the aqueous cleavage of the Si-O bond of Si(OH)3-OB(OH)3⁻ (a cluster model of borosilicate glass) by F⁻, 3 further explicit waters, etchant at 1 mol/L, associative path by LC-ωPBE-D3(BJ)/SMD//B3LYP-D4 (remark: this method missed its lab check; the change with temperature is unreliable; continuum solvation is poor at so high a charge) → lg(k/s⁻¹) per bond from Eyring theory at 80 °C and c(etchant) = 1 mol/L -2.6
aqueous cleavage of the Si-H bond of Si(OSiH3)3-H (a cluster model of silicon's native oxide) by water, associative pathway in pure water, 3 extra explicit H2O by PBE0-D3(BJ)/SMD//B3LYP-D4 (remark: this method missed its lab check; the change with temperature is unreliable) → log10 of the per-bond transition state theory rate in s⁻¹ at 80 °C in pure H2O -3.9, log10 of the per-bond transition state theory rate in s⁻¹ at 160 °C in pure H2O -2.5
the aqueous cleavage of the Hf-N bond of Hf(OH)3-NH2 (a cluster model of the oxidised surface of a nitride of Hf) by HCl, 3 further explicit waters, etchant at 1 mol/L, its parts already together, a path on which the metal first binds the new group by ωB97M-V/C-PCM//B3LYP-D4 (remark: this method missed its lab check; the change with temperature is unreliable; the metal has fewer neighbors than in many solids, so may react far more easily than its film; the metal may hold too few waters; ωB97M-V's barriers on metals are below measured ones) → log10 of the reaction rate per bond in 1/s from the Eyring equation at 80 °C with the preassociated etchant complex at 1 M 3.1
aqueous-phase Si–C bond cleavage by H2O in a Si(OSiH3)(OH)2-CH3 cluster model of low-k organosilicate glass, associative pathway in pure water, 3 extra explicit H2O by r²SCAN-D4/SMD//B3LYP-D4 (remark: this method missed its lab check; the change with temperature is unreliable; a lower path may exist) → log10 of the per-bond transition state theory rate in s⁻¹ at 80 °C in pure H2O -15.3, log10 of the per-bond transition state theory rate in s⁻¹ at 160 °C in pure H2O -11.8
the aqueous cleavage of the Si-O bond of Si(OH)3-OSi(OH)3 (a cluster model of SiO2) by HCl, 3 further explicit waters, etchant at 1 mol/L, its parts already together, associative path by PBE0-D3(BJ)/SMD//B3LYP-D4 (remark: this method missed its lab check; the change with temperature is unreliable) → log10 of the reaction rate per bond in 1/s from the Eyring equation at 80 °C with the preassociated etchant complex at 1 M -1.1
aqueous oxidation of the Si-Si bond of SiH(OSiH3)(SiH3)-SiH3 (a cluster model of silicon's native oxide) by H2O2, stepwise oxidation mechanism, 3 additional explicit waters, etchant concentration 1 mol/L by r²SCAN-D4/SMD//B3LYP-D4 (remark: this method missed its lab check; the change with temperature is unreliable) → lg(k/s⁻¹) per bond from Eyring theory at 80 °C and c(etchant) = 1 mol/L 2.2
the aqueous cleavage of the Si-N bond of SiH(NH2)2-NHSiH3 (a cluster model of hydrogen-rich nitride or polysilazane) by HF2⁻, 3 further explicit waters, etchant at 1 mol/L, associative path by ωB97M-V/C-PCM//B3LYP-D4 (remark: this method missed its lab check; the change with temperature is unreliable; probably overstates the barrier, as another protonated group would leave first; ωB97M-V's Si-N barriers are far below those from measured etch rates) → lg(k/s⁻¹) per bond from Eyring theory at 80 °C and c(etchant) = 1 mol/L 3.0
HF-assisted hydrolysis of the Si–Si bond in the silicon cluster model Si(SiH3)F2-SiH3 in aqueous solution, 3 additional explicit water molecules, 1 M etchant, associative mechanism by r²SCAN-D4/SMD//B3LYP-D4 (remark: this method missed its lab check; the change with temperature is unreliable) → lg(k/s⁻¹) per bond from Eyring theory at 80 °C and c(etchant) = 1 mol/L -2.0
Si–Si bond cleavage in the silicon cluster model SiH(SiH3)2-SiH3 by HF2⁻ in the presence of NH4⁺ in aqueous solution, associative mechanism, 3 additional explicit waters, preformed etchant complex at 1 mol/L by LC-ωPBE-D3(BJ)/SMD//B3LYP-D4 (remark: this method missed its lab check; the change with temperature is unreliable) → log10 of the reaction rate per bond in 1/s from the Eyring equation at 80 °C with the preassociated etchant complex at 1 M -8.5
Si–O bond cleavage in Si(OH)F2-OSiH3 (a cluster model of SiO2) by HF2⁻ in aqueous solution, 2 additional explicit water molecules, 1 M etchant, associative mechanism by PBE0-D3(BJ)/SMD//B3LYP-D4 (remark: this method missed its lab check; the change with temperature is unreliable) → lg(k/s⁻¹) per bond from Eyring theory at 80 °C and c(etchant) = 1 mol/L 5.8
breaking of the Si-N bond of the SiN_x model cluster Si(NHSiH3)(OH)2-NHSiH3 by the HF/H3O⁺ pair in water, associative mechanism, 3 additional explicit waters, preformed etchant complex at 1 mol/L by r²SCAN-D4/SMD//B3LYP-D4 (remark: this method missed its lab check; the change with temperature is unreliable; rough, as its top isn't a saddle; ωB97M-V's Si-N barriers are far below those from measured etch rates) → log10 of the reaction rate per bond in 1/s from the Eyring equation at 80 °C with the preassociated etchant complex at 1 M 7.0
scission of the Si-N bond of Si(NH2)2(OH)-NH2 (a Si3N4 model cluster) by HF2⁻ in aqueous solution, 3 additional explicit water molecules, 1 M etchant, associative mechanism by DLPNO-CCSD(T)/CBS//B3LYP-D4 plus ωB97M-V/SMD solvation (remark: this method missed its lab check; the change with temperature is unreliable; ωB97M-V's Si-N barriers are far below those from measured etch rates) → lg(k/s⁻¹) per bond from Eyring theory at 80 °C and c(etchant) = 1 mol/L 5.4
aqueous-phase hydrolysis of the Ga-Sb linkage by water in the GaCl2(H2O)-SbH2 cluster representing GaSb, microsolvated by 3 additional waters, hydrolysis in pure water by r²SCAN-D4/SMD//B3LYP-D4 (remark: this method missed its lab check; the change with temperature is unreliable; the metal has fewer neighbors than in many solids, so may react far more easily than its film; the metal may hold too few waters; ωB97M-V's barriers on metals are below measured ones) → log10 of the per-bond transition state theory rate in s⁻¹ at 80 °C in pure H2O 0.0, log10 of the per-bond transition state theory rate in s⁻¹ at 160 °C in pure H2O 1.0
aqueous cleavage of the Si-C bond of Si(OH)3-CH=CH2 (a cluster model of a low-k film, as made or after a plasma) by HF2⁻, 3 additional explicit water molecules, 1 M etchant, associative mechanism by ωB97M-V/C-PCM//B3LYP-D4 (remark: this method missed its lab check; the change with temperature is unreliable) → lg(k/s⁻¹) per bond from Eyring theory at 80 °C and c(etchant) = 1 mol/L -7.5
aqueous silicon–hydrogen bond oxidation in the SiH(GeH3)2–H cluster model of SiGe with HO2⁻ as the oxidizing agent, stepwise oxidation mechanism, 3 additional explicit waters, etchant concentration 1 mol/L by r²SCAN-D4/SMD//B3LYP-D4 (remark: this method missed its lab check; the change with temperature is unreliable) → lg(k/s⁻¹) per bond from Eyring theory at 80 °C and c(etchant) = 1 mol/L 5.5
aqueous-phase reaction of F⁻ with Si(SiH3)2(OH)-SiH3 (Si cluster model) that breaks the Si-Si bond, no further explicit waters, etchant at 1 mol/L, associative path by PBE0-D3(BJ)/SMD//B3LYP-D4 (remark: this method missed its lab check; the change with temperature is unreliable; with so few waters the separated reactants lie too high, so the etchant seems too reactive) → lg(k/s⁻¹) per bond from Eyring theory at 80 °C and c(etchant) = 1 mol/L 7.8
cleavage of the Si–H bond in the Si(GeH3)F2–H cluster model of SiGe by HF2⁻ in aqueous solution, 3 additional explicit water molecules, 1 M etchant, associative mechanism by r²SCAN-D4/SMD//B3LYP-D4 (remark: this method missed its lab check; the change with temperature is unreliable) → lg(k/s⁻¹) per bond from Eyring theory at 80 °C and c(etchant) = 1 mol/L 7.8
cleavage of the Zn–O bond in the Zn(OH)(H2O)2–OGa(OH)2(H2O) cluster (a model of In, Ga, Zn or Sn oxide, e.g. IGZO or ITO) by aqueous OH⁻, hydrolysis reaction, 3 additional explicit waters, etchant concentration 1 mol/L by ωB97M-V/C-PCM//B3LYP-D4 (remark: this method missed its lab check; the change with temperature is unreliable; the metal has fewer neighbors than in many solids, so may react far more easily than its film; the metal may hold too few waters; ωB97M-V's barriers on metals are below measured ones; forms with a further bridge, which can be much lower, were left out) → lg(k/s⁻¹) per bond from Eyring theory at 80 °C and c(etchant) = 1 mol/L 9.2
aqueous-phase oxidation of the silicon–hydrogen bond in SiH3-H by peroxyacetic acid, +3 explicit H2O, 1 M etchant, 1-step oxidation by ωB97M-V/C-PCM//B3LYP-D4 (remark: this method missed its lab check; the change with temperature is unreliable) → lg(k/s⁻¹) per bond from Eyring theory at 80 °C and c(etchant) = 1 mol/L -10.1
aqueous cleavage of the Si-C bond of Si(OH)3-CH2NH2 (a cluster model of a low-k film, as made or after a plasma) by acid hydrolysis with H3O⁺, 3 additional explicit water molecules, 1 M etchant, associative mechanism by PBE0-D3(BJ)/SMD//B3LYP-D4 (remark: this method missed its lab check; the change with temperature is unreliable) → lg(k/s⁻¹) per bond from Eyring theory at 80 °C and c(etchant) = 1 mol/L -11.0, lg(k/s⁻¹) per bond from Eyring theory at 160 °C and c(etchant) = 1 mol/L -6.8
the aqueous cleavage of the Si-Si bond of SiH(SiH3)(OH)-SiH3 (a cluster model of silicon) by acid hydrolysis with H3O⁺, 3 further explicit waters, etchant at 1 mol/L, associative path by LC-ωPBE-D3(BJ)/SMD//B3LYP-D4 (remark: this method missed its lab check; the change with temperature is unreliable; probably too high, as the hydronium must stay beside the bond) → lg(k/s⁻¹) per bond from Eyring theory at 80 °C and c(etchant) = 1 mol/L -13.7, lg(k/s⁻¹) per bond from Eyring theory at 160 °C and c(etchant) = 1 mol/L -10.8
aqueous oxidation of the Si-H bond of Si(OSiH3)(SiH3)2-H (a cluster model of silicon's native oxide) by H2O2, stepwise oxidation mechanism, 3 additional explicit waters, etchant concentration 1 mol/L by r²SCAN-D4/SMD//B3LYP-D4 (remark: this method missed its lab check; the change with temperature is unreliable) → lg(k/s⁻¹) per bond from Eyring theory at 80 °C and c(etchant) = 1 mol/L 0.0
aqueous In-O scission with HCl as the etching species (In(OH)2(H2O)-OIn(OH)2(H2O) cluster for In2O3), 3 additional explicit water molecules, 1 M preassociated etchant, incoming ligand binds to the metal first by LC-ωPBE-D3(BJ)/SMD//B3LYP-D4 (remark: this method missed its lab check; the change with temperature is unreliable; the metal has fewer neighbors than in many solids, so may react far more easily than its film; the metal may hold too few waters; ωB97M-V's barriers on metals are below measured ones; forms with a further bridge, which can be much lower, were left out) → log10 of the reaction rate per bond in 1/s from the Eyring equation at 80 °C with the preassociated etchant complex at 1 M 8.2
H3O⁺-promoted acid hydrolysis of the Si-Cl bond of the halogen-etched Si model cluster SiH(SiH3)2-Cl in water, reactants plus 3 explicit H2O, etchant conc. 1 M, direct non-adduct route by ωB97M-V/C-PCM//B3LYP-D4 (remark: this method missed its lab check; the change with temperature is unreliable; probably too high, as the hydronium must stay beside the bond) → lg(k/s⁻¹) per bond from Eyring theory at 80 °C and c(etchant) = 1 mol/L -5.2, lg(k/s⁻¹) per bond from Eyring theory at 160 °C and c(etchant) = 1 mol/L -3.7